DFT results

Task: estimate the HSE06 hybrid DFT result for a (001)-oriented pyrite-type GeN₂ surface (film thickness 4.7 Å).
Answer: surface formation energy 1.7 J/m^2

Q: What does LAK give for a (112̄0)-oriented Ca₂SnTe₃ surface (P3̄m1) (film thickness 11.1 Å) (remark: doubtful: it includes the strain energy of another functional's geometry)?
A: The surface formation energy is 0.5 J/m^2.

Q: What does HISS give for a (001)-oriented Zr₆Ru₅Pd surface (Immm) (film thickness 13.8 Å) (remark: doubtful: it includes the strain energy of another functional's geometry)?
A: The surface formation energy is 2.3 J/m^2.

Task: estimate the r2SCAN+rVV10 result for a (112̄0)-oriented CdIn₄As₄Se surface (R3m) (film thickness 8.6 Å).
Answer: surface formation energy 0.6 J/m^2

Task: estimate the sX-LDA result for a (101̄0)-oriented SrTe surface (P6₃/mmc) (film thickness 11.9 Å) (remark: doubtful: it includes the strain energy of another functional's geometry).
Answer: surface formation energy 0.5 J/m^2

Q: What does r2SCAN meta-GGA give for a (010)-oriented URuB₄ surface (Cmmm) (film thickness 9.3 Å)?
A: The surface formation energy is 2.9 J/m^2.

Q: What does MACE-MPA-0 (machine-learned potential) give for a (101̄0)-oriented Zr₃Ir₂RhAl₃ surface (P6̄2m) (film thickness 12.2 Å)?
A: The surface formation energy is 1.9 J/m^2.

Q: What does HSE06 hybrid DFT give for a (110)-oriented Y₂PtAl surface (P4/mmm) (film thickness 7.5 Å) (remark: doubtful: it includes the strain energy of another functional's geometry)?
A: The surface formation energy is 1.2 J/m^2.

Task: estimate the PET-OMat-S (machine-learned potential) result for a (110)-oriented TaPtZn₂ surface (P4mm) (film thickness 8.0 Å).
Answer: surface formation energy 1.6 J/m^2

Q: What does SOGGA give for a (101)-oriented Nb₄CrSi₃ surface (I4/mcm) (film thickness 10.9 Å) (remark: doubtful: it includes the strain energy of another functional's geometry)?
A: The surface formation energy is 2.8 J/m^2.

Task: estimate the HSE06 hybrid DFT result for a (112̄0)-oriented NaGaSi surface (P6₃/mmc) (film thickness 4.1 Å) (remark: doubtful: it includes the strain energy of another functional's geometry).
Answer: surface formation energy 0.8 J/m^2

Q: What does r2SCAN meta-GGA give for a (100)-oriented TaPd₈ surface (I4/mmm) (film thickness 4.1 Å)?
A: The surface formation energy is 1.9 J/m^2.